Computed values

Task: estimate the PET-OMat-S (machine-learned potential) result for Al$_{6}$FeMn$_{3}$ in Amm2, orthorhombic.
Answer: G$_{VRH}$ 51.33 GPa, polycrystalline Young's modulus (Hill) 134.4 GPa, highest zone-center phonon frequency of the computed cell 385.6 cm^-1, mixing enthalpy with respect to I4/mmm Fe$_{2}$Al$_{3}$ and I4/mmm Mn$_{2}$Al$_{3}$ 8.022 meV/atom, ν$_{H}$ 0.309 and longitudinal acoustic velocity (polycrystalline average) 6.173 km/s

Q: What does MACE-MPA-0 (machine-learned potential) give for Pb$_{2}$Hf in Cmcm, orthorhombic?
A: The G$_{VRH}$ is 25.56 GPa, the polycrystalline Young's modulus (Hill) is 67.99 GPa, the ν$_{H}$ is 0.330, the longitudinal acoustic velocity (polycrystalline average) is 2.784 km/s, the transverse sound velocity v$_{t}$ of the polycrystalline aggregate is 1.402 km/s and the elastic-constant Debye temperature T$_{D}$ is 159.6 K.

Task: estimate the PET-OMat-S (machine-learned potential) result for In$_{4}$AsP$_{3}$ in Cm, monoclinic.
Answer: G$_{VRH}$ 29.43 GPa, polycrystalline Young's modulus (Hill) 74.84 GPa, highest zone-center phonon frequency of the computed cell 302.4 cm^-1, mixing enthalpy with respect to P63mc InP and P63mc InAs 5.779 meV/atom, ν$_{H}$ 0.271 and estimated Vickers hardness (empirical correlation) 4.444 GPa

Task: estimate the SevenNet-0 (machine-learned potential) result for Hf4ZnCu in P4/mmm.
Answer: G$_{VRH}$ 17.38 GPa, polycrystalline Young's modulus (Hill) 49.43 GPa, elastic tensor component C$_{11}$ 126.0 GPa, elastic tensor component C$_{12}$ 110.0 GPa, elastic tensor component C$_{13}$ 93.92 GPa and elastic tensor component C$_{33}$ 113.5 GPa

Q: What does PET-OMAD-S (machine-learned potential) give for Ti2PdAgAl2 in P-6m2?
A: The G$_{VRH}$ is 49.78 GPa, the polycrystalline Young's modulus (Hill) is 132.3 GPa, the elastic tensor component C$_{11}$ is 230.0 GPa, the elastic tensor component C$_{12}$ is 101.7 GPa, the elastic tensor component C$_{13}$ is 80.92 GPa and the elastic tensor component C$_{33}$ is 185.7 GPa.

Task: estimate the Stillinger-Weber (force field) result for Hg4Se3Te in Amm2.
Answer: G$_{VRH}$ 17.22 GPa, polycrystalline Young's modulus (Hill) 46.20 GPa, highest zone-center phonon frequency of the computed cell 211.4 cm^-1, ν$_{H}$ 0.342, longitudinal acoustic velocity (polycrystalline average) 2.953 km/s and transverse sound velocity v$_{t}$ of the polycrystalline aggregate 1.447 km/s

Q: What does PET-OMat-S (machine-learned potential) give for Au$_{4}$Mg$_{2}$Se$_{3}$S$_{5}$ in P1, triclinic?
A: The G$_{VRH}$ is 24.15 GPa, the polycrystalline Young's modulus (Hill) is 62.88 GPa, the highest zone-center phonon frequency of the computed cell is 342.1 cm^-1, the mixing enthalpy with respect to I41/a MgAu$_{2}$Se$_{4}$ and I41/a MgAu$_{2}$S$_{4}$ is 2.235 meV/atom, the ν$_{H}$ is 0.302 and the longitudinal acoustic velocity (polycrystalline average) is 3.492 km/s.

Q: What does GGA-PBEsol give for BeCsP in P6$_{3}$/mmc, hexagonal?
A: The G$_{VRH}$ is 33.57 GPa, the polycrystalline Young's modulus (Hill) is 80.68 GPa, the elastic tensor component C$_{11}$ is 116.5 GPa, the elastic tensor component C$_{12}$ is 28.68 GPa and the elastic tensor component C$_{13}$ is 6.64 GPa.

Q: What does PET-OMat-S (machine-learned potential) give for Al$_{2}$NiPtCo$_{2}$ in P4mm, tetragonal?
A: The G$_{VRH}$ is 80.86 GPa, the polycrystalline Young's modulus (Hill) is 210.5 GPa, the elastic tensor component C$_{11}$ is 246.9 GPa, the elastic tensor component C$_{12}$ is 130.1 GPa, the elastic tensor component C$_{13}$ is 155.9 GPa and the elastic tensor component C$_{33}$ is 215.6 GPa.

Task: estimate the PET-OMat-S+D3(BJ) (machine-learned potential) result for Ca$_{6}$GeO$_{8}$ in Fm$\bar{3}$m, cubic.
Answer: G$_{VRH}$ 72.01 GPa, polycrystalline Young's modulus (Hill) 177.0 GPa, elastic tensor component C$_{11}$ 212.7 GPa, elastic tensor component C$_{12}$ 57.19 GPa, elastic tensor component C$_{44}$ 68.42 GPa and ν$_{H}$ 0.229

Q: What does PET-MAD-S 1.6 (machine-learned potential) give for Ca$_{4}$Po$_{3}$Te in Pm$\bar{3}$m, cubic?
A: The G$_{VRH}$ is 25.95 GPa, the polycrystalline Young's modulus (Hill) is 63.62 GPa, the highest zone-center phonon frequency of the computed cell is 152.2 cm^-1, the mixing enthalpy with respect to Fm$\bar{3}$m CaPo and Fm$\bar{3}$m CaTe is 2.573 meV/atom, the ν$_{H}$ is 0.226 and the longitudinal acoustic velocity (polycrystalline average) is 3.625 km/s.

Task: estimate the PET-MAD-S 1.6 (machine-learned potential) result for LaYCuZn in F-43m.
Answer: G$_{VRH}$ 22.02 GPa, polycrystalline Young's modulus (Hill) 58.67 GPa, elastic tensor component C$_{11}$ 82.48 GPa, elastic tensor component C$_{12}$ 46.12 GPa, elastic tensor component C$_{44}$ 25.04 GPa and ν$_{H}$ 0.332

Task: estimate the PET-OMat-S (machine-learned potential) result for Sr3NiO4 in R-3c.
Answer: G$_{VRH}$ 41.90 GPa, polycrystalline Young's modulus (Hill) 107.3 GPa, elastic tensor component C$_{11}$ 153.1 GPa, elastic tensor component C$_{12}$ 63.69 GPa, elastic tensor component C$_{13}$ 48.15 GPa and elastic tensor component C$_{33}$ 118.3 GPa

Task: estimate the PET-OMat-S (machine-learned potential) result for AuK$_{3}$C$_{4}$N$_{4}$ in R3c, rhombohedral.
Answer: G$_{VRH}$ 2.54 GPa, polycrystalline Young's modulus (Hill) 7.29 GPa, elastic tensor component C$_{11}$ 25.31 GPa, elastic tensor component C$_{12}$ 23.25 GPa, elastic tensor component C$_{13}$ 12.93 GPa and elastic tensor component C$_{33}$ 25.09 GPa

Task: estimate the GGA-PBEsol result for AlAsO4 in F-43m.
Answer: G$_{VRH}$ 30.05 GPa, polycrystalline Young's modulus (Hill) 82.47 GPa, elastic tensor component C$_{11}$ 128.5 GPa, elastic tensor component C$_{12}$ 97.38 GPa and elastic tensor component C$_{44}$ 46.63 GPa

Task: estimate the GFN1-xTB (tight binding) result for Al8NP7 in P-4m2.
Answer: G$_{VRH}$ 37.30 GPa, polycrystalline Young's modulus (Hill) 95.22 GPa, elastic tensor component C$_{11}$ 128.3 GPa, elastic tensor component C$_{12}$ 32.81 GPa, elastic tensor component C$_{13}$ 54.04 GPa and elastic tensor component C$_{33}$ 101.0 GPa

Q: What does GGA-PBEsol give for CuLaO$_{2}$ in P6$_{3}$/mmc, hexagonal?
A: The G$_{VRH}$ is 26.67 GPa, the polycrystalline Young's modulus (Hill) is 74.02 GPa, the elastic tensor component C$_{11}$ is 163.9 GPa, the elastic tensor component C$_{12}$ is 71.88 GPa and the elastic tensor component C$_{13}$ is 79.63 GPa.

Q: What does rVV10 give for RaAl2Br6 in R3?
A: The G$_{VRH}$ is 3.20 GPa, the polycrystalline Young's modulus (Hill) is 8.75 GPa, the elastic tensor component C$_{11}$ is 16.02 GPa, the elastic tensor component C$_{12}$ is 9.33 GPa and the elastic tensor component C$_{13}$ is 6.54 GPa.

Task: estimate the MACE-MPA-0 (machine-learned potential) result for Mg$_{4}$Hg$_{2}$SeTe$_{5}$ in P3m1, trigonal.
Answer: G$_{VRH}$ 13.04 GPa, polycrystalline Young's modulus (Hill) 34.68 GPa, elastic tensor component C$_{11}$ 53.42 GPa, elastic tensor component C$_{12}$ 29.21 GPa, elastic tensor component C$_{13}$ 20.72 GPa and elastic tensor component C$_{33}$ 58.01 GPa

Task: estimate the GGA-PBEsol result for Al$_{6}$GaBN$_{8}$ in P$\bar{4}$m2, tetragonal.
Answer: G$_{VRH}$ 128.9 GPa, polycrystalline Young's modulus (Hill) 321.8 GPa, elastic tensor component C$_{11}$ 427.5 GPa, elastic tensor component C$_{12}$ 52.52 GPa and elastic tensor component C$_{13}$ 162.9 GPa

Task: estimate the GGA-PBEsol result for CaSrNCl in P6$_{3}$mc, hexagonal.
Answer: G$_{VRH}$ 34.62 GPa, polycrystalline Young's modulus (Hill) 86.62 GPa, elastic tensor component C$_{11}$ 112.2 GPa, elastic tensor component C$_{12}$ 37.39 GPa and elastic tensor component C$_{13}$ 28.36 GPa

Q: What does SevenNet-l3i5 (machine-learned potential) give for K$_{2}$TeO$_{4}$ in I4/mmm, tetragonal?
A: The G$_{VRH}$ is 36.74 GPa, the polycrystalline Young's modulus (Hill) is 89.95 GPa, the elastic tensor component C$_{11}$ is 175.1 GPa, the elastic tensor component C$_{12}$ is 15.46 GPa, the elastic tensor component C$_{13}$ is 18.09 GPa and the elastic tensor component C$_{33}$ is 73.05 GPa.

Q: What does rVV10 give for Hg$_{4}$Te$_{3}$Se in Pm, monoclinic?
A: The G$_{VRH}$ is 8.03 GPa, the polycrystalline Young's modulus (Hill) is 21.62 GPa, the highest zone-center phonon frequency of the computed cell is 153.6 cm^-1, the mixing enthalpy with respect to Pnma HgSe and Pnma HgTe is 4.728 meV/atom and the ν$_{H}$ is 0.345.

Q: What does GGA-PBEsol give for PdAl in P213?
A: The G$_{VRH}$ is 74.29 GPa, the polycrystalline Young's modulus (Hill) is 194.1 GPa, the elastic tensor component C$_{11}$ is 270.3 GPa, the elastic tensor component C$_{12}$ is 115.5 GPa, the elastic tensor component C$_{44}$ is 72.28 GPa and the ν$_{H}$ is 0.306.